compound & symmetry & functional & density of states at the Fermi energy [per eV per atom] \\
\hline
titanium niobium carbide (Ti2Nb2C3) & No. 12 & r2SCAN meta-GGA & 0.32 \\